DFT results

crystal, space group, theory, density of states within about 0.4 eV of the Fermi level [states/eV per atom]
Ti7VC4, R3m, DFT (r2SCAN), 0.590